HSE06@PBE predicts that MgO (Fm-3m) (+1% biaxial strain in the (111) plane) has a computed smallest direct gap of 6.279 eV. In the lab, unstrained MgO (Fm-3m) shows a band gap of 7.8 eV (direct).